Within r2SCAN+rVV10, a gain peak (mostly the O-H stretch of hydrogen-bonded OH bonded to Si; the higher in wavenumber of 2 such) in the infrared difference spectrum (after less before, reacting groups only, field normal to the surface, 20 cm-1 line width) of the step O-H* + SiMe3(OEt) → O-SiMe2(OEt)* + CH4 on amorphous SiO₂ with 4.1 OH/nm² (simulation cell of 1.5 nm²) (remark: not checked against measurements; one small patch, and a learned potential made the glass; the product may have lower forms) is found to have a ΔI_IR gained per cell (equal-height single line) of 12 km/mol.
The metal with the most spin at an O vacancy holding one H (charge 0; with one electron trapped on metals) in a-InGaZnO (In:Ga:Zn = 3:1:2) was studied in DFT (r2SCAN) (remark: not checked against measurements; a learned potential made the glass; this method's Ga and In couplings were 30 to 70% too small in two measured radicals; the isotropic part lacks core polarization; such forms are almost never the stable ones; most sites may ionize in a larger cell), where its ¹¹⁵In isotropic hfc, average over 4 sites occupied by In equals 5496 MHz, its lowest ¹¹⁵In Fermi contact hyperfine coupling over 4 sites where the metal in question is In equals 2301 MHz, its ¹¹⁵In isotropic hyperfine parameter a_iso (upper end of the range over 4 sites where that metal is In) equals 6851 MHz and its ¹¹⁵In isotropic hyperfine constant a_iso, 1σ over 4 sites where that metal is In equals 2165 MHz.
Within r2SCAN-D4/SMD//B3LYP-D4, the aqueous cleavage of the Ge-H bond of Ge(SiH3)3-H (a cluster model of SiGe) by NH2O⁻ (3 further explicit waters, etchant at 1 mol/L, associative path) (remark: this method missed its lab check) is found to have a Gibbs free energy of the reactant complex relative to the separated reactants at 25 °C of 27.9 kJ mol⁻¹, a Gibbs free energy of the first transition state (Ge-O bond formation) relative to the separated reactants at 25 °C of 90.3 kJ mol⁻¹, a Gibbs free energy of the intermediate (adduct) relative to the separated reactants at 25 °C of 79.8 kJ mol⁻¹, a G_rel of the second TS (Ge–H bond rupture with H transfer, 25 °C, zero at the isolated reactants) of 115.8 kJ mol⁻¹ and a G(product complex) − G(separated reactants) at 25 °C of 40.9 kJ mol⁻¹.
Within TASK, N-for-O substitution near the SiO₂/Si₃N₄ interface (at a depth of 0.3 Å in amorphous SiO₂ from interface 2, 2-fold coordinated by Si) (remark: one site in one model; shallow levels aren't counted) is found to have a q(E_F = E_VBM), a-Si₃N₄ of 0.00 e and a stable charge state with the Fermi level at the conduction band minimum of a-Si₃N₄ of -1 e.
Within DD-r2SCAN, In on Zn's site next to a vacancy of O in wurtzite ZnO (P63mc) (net spin 0 μB at charge +3 and 1 μB at charge +2, in a metastable form at charge +2) (remark: one charge is never the lowest (negative U); the pair isn't bound at some charges) is found to have a ΔQ in the one-dimensional configuration coordinate diagram (+3/+2) of 10.40 amu^½ Å and a peak atomic displacement for the +3/+2 charge-state pair of 0.88 angstrom.
Within r2SCAN+rVV10, the reaction Se-Se + HCl → Se-Cl + H-Se of one molecule with one Se-Se bond in non-crystalline As₂Se₃ (at one 2.36 Å bond picked for a low transition state, with the attacked Se bonded to 1 Se and 1 As, and the leaving Se to 1 Se and 1 As at an angle of 99° to the bond, in the product) (remark: a learned potential made the glass) is found to have a q_Bader(attacked Se) of 0.09 e, a net Bader charge on the departing Se of -0.10 e, a net Bader charge on the reacting molecule's Cl of -0.38 e and a QTAIM charge of the transferred H atom of -0.02 e.
Within DFT (r2SCAN), a freestanding [001]-oriented nanowire, 0.86 nm in diameter, of Ir1 Si1 (Pnma) (Ir₁₃Si₁₃ per period, 26 atoms in total) (remark: this method missed its lab check on elements' work functions) is found to have a work function of 4.83 eV.
the reaction Rh(CH2CHCHCH2)(Cp)* → Rh(CH2CHCHCH2)* + (Cp)* on Rh(211) precovered with 7.9 O per nm² (1.78 nm² cell) was studied in harmonic transition-state theory on RPBE//rev-vdW-DF2 (remark: the layer rearranges into a higher form than its reference, and a lower one may exist; the saddle is mainly another motion than the bond's breaking; may be too fast, as any rise to the separated fragments isn't counted), where its common logarithm of the reaction probability per surface collision from the gas phase at 300 °C, layer blocking not included equals -15.9.
An interstitial Ni atom (Niᵢ) in ordered Mg₀.₅Zn₀.₅O (Pmc2₁) (atomically ordered alloy) was studied in r2SCAN with HSE06 band edges (remark: a lower state may be missing; a further charge may be stable), where its highest thermodynamically stable charge state equals 2 e and its lowest stable charge state q equals 0.00 e.
the reaction AlH(EtCp)* → Al(EtCp)* + H* on Al-terminated NiAl(100) was studied in harmonic transition-state theory on r2SCAN+rVV10//rev-vdW-DF2 (remark: the same calculation in rev-vdW-DF2 missed its lab check on barriers; an adsorbate's ring lies on the surface, and has nearly left its metal), where its log10 of the rate constant of the forward reaction in s⁻¹ at 200 °C equals 6.6, its log10 of the rate constant of the forward reaction in s⁻¹ at 300 °C equals 7.8, its log10 of the rate constant of the forward reaction in s⁻¹ at 400 °C equals 8.7 and its base-10 logarithm of the per-site reverse rate constant in s⁻¹ at 300 °C and unit coverages equals 8.3.
Within optB88-vdW//rev-vdW-DF2, the reaction Ta(NH2)Cp2* + H* → Ta(NH2)(Cp)* + CpH* on N-terminated ε-TaN(10-11) (remark: the same calculation in rev-vdW-DF2 missed its lab check; only an estimate, as no saddle converged) is found to have an E_TS − E_IS, with the reactants adsorbed separately as the initial state of 1.70 eV.
Within harmonic transition-state theory on optB88-vdW//rev-vdW-DF2, the reaction Ir(cod)(Cp)* → Ir(cyclo[CCHCHCHCH])(cod)* + H* on Ir(111) precovered with 7.4 O per nm² (1.61 nm² cell, cod: 1,5-cyclooctadiene) (remark: the same calculation in rev-vdW-DF2 missed its lab check on clean surfaces' barriers; the barrier may be too high, as the path starts above the reactants' lowest state; may be too fast, as any rise to the separated fragments isn't counted) is found to have a log10 of the rate constant of the forward reaction in s⁻¹ at 200 °C of 4.7, a log10 of the rate constant of the forward reaction in s⁻¹ at 300 °C of 6.2 and a log10 of the rate constant of the forward reaction in s⁻¹ at 400 °C of 7.3.
Within DFT (r2SCAN), the Ti–Be complex (Ti_Al–Be_Al) in Al1 N1 (ground-state structure at each charge state q) (remark: not checked against measurements) is found to have a relaxation volume in charge state -1 with the Fermi level at the valence band maximum of 0.3 Å^3, a relaxation volume ΔV_rel of the -1 charge state, Fermi energy at the conduction band edge of -6.4 Å^3, a strain derivative of the defect formation energy, dE_f/dε, for biaxial tension in the (001) plane, q = -1, E_F at the VBM of -175 meV/%, a rate of change of the formation energy with uniaxial-stress tensile strain along [100], q = -1, Fermi energy at the valence band edge, lowest value over orientations of -68 meV/% and a maximum strain derivative of the defect formation energy over orientations, uniaxial tension along [100], charge state -1, Fermi level at the VBM of -51 meV/%.
N on P's site next to S on P's site in zinc-blende InP (F-43m) (charge +1, atom: In with 1 N at 2.22 Å, 2 P at 2.56 Å and 1 S at 2.70 Å, 2.2 Å from the defect) was studied in r2SCAN ΔSCF (remark: such values missed their lab check, which had only other elements; one k-point can split like atoms by about 0.3 eV), where its change in indium 3d binding energy from its perfect-crystal value equals 0.70 eV, its In 3d BE shift due to initial-state effects, relative to the perfect lattice equals 0.57 eV and its final-state term of the In 3d CLS (referenced to the defect-free bulk) equals 0.13 eV.
An O atom (bonded to 1 In and 3 Zn; 3.98 Å from the defect) at an O vacancy holding one H (charge +1; as H on metal; the missing O was bonded to 2 In and 1 Zn; nearest metals Zn at 2.0 Å, In at 2.1 Å, In at 2.5 Å, Zn at 2.8 Å and Zn at 3.2 Å) in a-InZnO (In:Zn = 1:5) was studied in DFT (r2SCAN) (remark: such values missed their lab check; a learned potential made the glass), where its ¹⁷O C_Q equals -3.63 MHz and its electric field gradient asymmetry parameter equals 0.47.
Within r2SCAN ΔSCF on r2SCAN+rVV10 geometries, a C atom (bonded to N and 3 C; C-N 1.47 Å, C-C 1.53 Å) of intact adsorbed SiH2(NHtBu)2 on amorphous InGaZnO4 with 6.9 OH per nm² (coverage 0.43 per nm²) (remark: not checked against measurements; one small patch, and a learned potential made the glass; the surface is metastable, as it has a lower form; a bond of the surface opens) is found to have a core-level C 1s binding-energy shift (relative to C bonded to N and 3 C in gaseous SiH2(NHtBu)2) of -0.90 eV, an initial-state part of the C 1s shift (relative to C bonded to N and 3 C in gaseous SiH2(NHtBu)2) of -0.17 eV and a final-state (screening) part of the C 1s shift (relative to C bonded to N and 3 C in gaseous SiH2(NHtBu)2) of -0.73 eV.
The O–Si complex (Oᵢ–Si_Ga) in beta-Ga₂O₃ (charge -1, at a 4-fold site of Ga, C1 symmetry, local vibrational mode: the 2nd highest of 3) was studied in PBEsol at r2SCAN's lattice (remark: its lab check passed, but had no case like this; the structure may be metastable in r2SCAN), where its harmonic frequency ω equals 841 cm⁻¹.
a ferroelectric o-phase (Pca21) HfO₂ (001) layer between two grounded Ti-terminated TiN (111) contacts (8 cation planes thick, rock-salt TiN strained to fit the film, abrupt single-domain model, polarization counted from cubic fluorite, with 1/2 F added for each outermost cation at its top interface, polarized away from the top interface) was studied in r2SCAN+rVV10 (remark: not checked against measurements), where its fraction of the bulk out-of-plane polarization retained at the center of the film equals 99 %.
Within HSE06-D3(BJ)//r2SCAN+rVV10, the reaction O-H* + O-Y(OH)2* → (O)2Y(OH)* + H2O (condensation; following O-H* + YCp3 → O-Y(C5H5)2* + CpH and then O-Y(C5H5)2* + H2O → O-Y(C5H5)(OH)* + CpH and then O-Y(C5H5)(OH)* + H2O → O-Y(OH)2* + CpH; the grafted Y is bonded to one O and two OH of the surface) on hydroxylated α-Al₂O₃(0001) surface bearing 15.3 bridging OH per nm² (simulation cell of area 1.37 nm²) is found to have a vacuum-referenced LUMO level of the slab after the step and desorption of any gaseous product of -1.03 eV.
a Nb monomer on bare ZrN(100) was studied in r2SCAN+rVV10 (remark: the program warned about an electronic state), where its nearest-neighbour distance to N at the preferred adsorption site equals 1.97 angstrom, its Δz from the clean surface's topmost atom, at the most stable binding site equals 1.82 angstrom, its Bader charge at the most stable site equals -0.21 e and its Hirshfeld spin moment (absolute value) of the adsorbed atom at its global-minimum adsorption site equals 0.00 Bohr magnetons.
An O atom (of a hydroxyl; neighbours Zn at 2.06 Å (which has 4 O), In at 2.19 Å (6 O); H at 0.995 Å; 1.0 Å from the defect) at interstitial H (charge -1; as a hydroxyl; nearest metals Zn at 2.4 Å, In at 2.8 Å, In at 2.9 Å, In at 3.0 Å and In at 3.1 Å) in a-InZnO (In:Zn = 2:1) was studied in HSE06 on r2SCAN geometries (remark: such values missed their lab check; a learned potential made the glass; metals trap two of the electrons, and in HSE06 such forms are almost never as stable as charge +1), where its ¹⁷O C_Q equals -4.67 MHz and its electric field gradient asymmetry parameter equals 0.39.
vacancy-compensated Pr-doped Pca2₁ Hf₀.₅Zr₀.₅O₂, Pr on 18.8% of cation sites and vacancies on 4.69% of O sites (fully relaxed Hf₁₃Zr₁₃Pr₆O₆₁ supercell, one special quasi-random structure) was studied in HSE06 on r2SCAN+rVV10 geometries (remark: not checked against measurements; the polar phase is strongly distorted; 4f levels left out), where its calculated bandgap (counting any defect levels) equals 5.2 eV.
Within r2SCAN+rVV10//rev-vdW-DF2, the reaction Co(acac)2(g) + (CH3)3CNH2(g) → Co(s) + 2 OCHCHCO(g) + CHCNH2(g) + 3 C2H6(g) (acac: acetylacetonate) (remark: this method missed its lab check, putting depositions too far uphill) is found to have an electronic energy change of the reaction, ΔE of 6.14 eV, a reaction free energy at 200 °C with each gas at 1 bar of 2.44 eV, a reaction free energy at 300 °C with each gas at 1 bar of 1.75 eV and a reaction free energy at 400 °C with each gas at 1 bar of 1.07 eV.
Within HSE06 on r2SCAN geometries, the recoil ejection of Ga from the surface of In₀.₅Ga₀.₅As(110) surface without adsorbates (gallium at a depth of 0.84 Å from the slab's highest atom, attached through 3 Ga–As bonds, recoiling perpendicularly outward, 0 K, 1.46 nm² cell) (remark: not checked against measurements) is found to have a ΔE for removal of neutral Ga to infinity (all atoms frozen) of 5.82 eV.
Within DFT (r2SCAN), (111) cleavage of In1 Sb1 (F-43m) (cleaved between atomic layers 2.84 Å apart, one surface In-terminated and the other Sb-terminated) is found to have a cohesive stress at a rigid separation of 0.15 Å of 5.06 GPa, a cohesive stress at a rigid separation of 0.3 Å of 7.84 GPa, a cohesive stress at a rigid separation of 0.45 Å of 9.21 GPa, a cohesive stress at a rigid separation of 0.6 Å of 9.69 GPa, a cohesive stress at a rigid separation of 0.64 Å of 9.71 GPa and a cohesive stress at a rigid separation of 0.8 Å of 9.48 GPa.
The vacancy–As complex (v_Si–As_Si) in 4H-SiC (P6₃mc) (hk configuration on the Si sublattice, M = 2 μB (q = +1) and 3 μB (q = 0), metastable geometry in the +1 charge state) was studied in DFT (r2SCAN) (remark: the same atoms are lower as another defect; may be a broken-symmetry spin state; the spin is unsure; such energies were too low in their lab check), where its vertical transition energy for radiative electron capture, initial charge state +1 equals 2.00 eV, its vertical optical transition energy for electron ionization at q = 0 equals 2.47 eV, its vertical emission energy for radiative capture of a hole by the defect in charge state 0 equals 0.14 eV and its vertical absorption energy for exciting a valence band electron to the defect at charge +1 equals 0.61 eV.
the reaction Cu(hfac)(vtms)(g) + 11/2 H2O2(g) → Cu(s) + vtms(g) + 5 CO2(g) + 3 H2O(g) + 6 HF(g) (hfac: hexafluoroacetylacetonate, vtms: vinyltrimethylsilane, SiC5H12) was studied in rev-vdW-DF2 (remark: this method missed its lab check, putting depositions too far uphill), where its electronic energy change of the reaction, ΔE equals -18.79 eV, its reaction free energy at 200 °C with each gas at 1 bar equals -24.97 eV, its reaction free energy at 300 °C with each gas at 1 bar equals -26.18 eV and its reaction free energy at 400 °C with each gas at 1 bar equals -27.37 eV.
The removal of one surface atom as CF4(g) on diamond(111), with one H on each top C atom, after replacing 4.6 H per nm² by F (cell area 0.88 nm²) was studied in RPBE//r2SCAN+rVV10 (remark: not checked against measurements; an upper bound; its electronic state is in doubt), where its lowest removal energy found among the sites, with any ligands supplied by the surface equals 8.93 eV.
A Ga atom (with a share of the trapped electrons; neighbours O at 1.87, 1.94 and 1.95 Å; nearest metal Zn at 2.33 Å; 5.92 Å from the defect) at interstitial H (charge -1; as a hydroxyl; nearest metals Zn at 2.3 Å, Ga at 2.4 Å, Zn at 2.9 Å, Ga at 2.9 Å and Ga at 3.1 Å) in amorphous Ga-Zn oxide (Ga:Zn = 2:1) was studied in DFT (r2SCAN) (remark: a learned potential made the glass; metals trap two of the electrons; includes a lasting rearrangement of the glass), where its number of s electrons gained within the atom's sphere on introducing the defect equals 0.17.
Within DFT (r2SCAN), La/P co-substituted Pca2₁ HfO₂ (La on 6.25% of cation sites, P on 6.25% of cation sites) (zero external stress, one Hf₂₈La₂P₂O₆₄ SQS supercell, one domain, index 1 for the long axis and 3 for the polar axis, pointing along P relative to fluorite) (remark: not checked against measurements) is found to have a C11 of 206 GPa, a C22 of 311 GPa, a C33 of 325 GPa, a C23 of 116 GPa, a C13 of 80 GPa and a C12 of 92 GPa.
Within DFT (r2SCAN), an In atom (neighbours O at 2.07, 2.14, 2.14, 2.17, 2.23 and 2.57 Å; nearest metal Ga at 2.94 Å; 5.16 Å from the defect) at an O vacancy holding one H (charge 0; as H on metal; the missing O was bonded to 1 In, 1 Ga and 1 Zn; nearest metals Ga at 1.8 Å, Zn at 2.2 Å, In at 2.5 Å, Zn at 3.2 Å and Ga at 3.2 Å) in a-InGaZnO (In:Ga:Zn = 1:2:1) (remark: not checked against measurements; a learned potential made the glass; this method's Ga and In couplings were 30 to 70% too small in two measured radicals; the isotropic part lacks core polarization; this form is never the stable one in HSE06) is found to have an a_iso(¹¹⁵In) of 79.6 MHz, an A_min(¹¹⁵In) (hyperfine principal value of smallest magnitude) of 78.0 MHz, a ¹¹⁵In hyperfine coupling tensor principal component (intermediate in magnitude) of 78.1 MHz and a principal value of A(¹¹⁵In) with the largest magnitude of 82.7 MHz.
the bimolecular oxidative-addition reaction between Pt(CH₃)₂(CO)₂(g) and CH₃OH(g) producing PtH(CH₃O)(CH₃)₂(CO)₂(g) was studied in CCSD(T)//ωB97X-D3(BJ) (remark: the same calculation in ωB97M-V missed its lab check on transition metals' reaction enthalpies; the path may end in a higher isomer of the product), where its heat of reaction ΔH at 298 K equals 114.7 kJ mol⁻¹.